{"compound": "Sr3Bi2S4Te2", "space_group": "R-3m", "system": "neutral Bi-on-Te antisite, 33-atom cell", "method": "HSE06+D3(BJ)", "remark": "doubtful", "net spin magnetisation per cell [μ_B]": 0.500, "maximum site-projected spin moment [μ_B]": 0.113}
{"compound": "TiV2", "space_group": "Fd-3m", "system": "W substituting for Ti, 1 in 8", "method": "GGA-PBEsol", "substitution energy [eV]": -0.67}
{"compound": "Tl₃AlGa₂Se₄Te₂", "space_group": "Cm", "method": "r2SCAN+D3(BJ)", "V/N [A^3/atom]": 29.9}
{"compound": "Mg2RhAu", "space_group": "P4/mmm", "method": "GGA-PBEsol", "electronic density of states near the Fermi level (within about 0.4 eV) [states/eV per atom]": 0.289}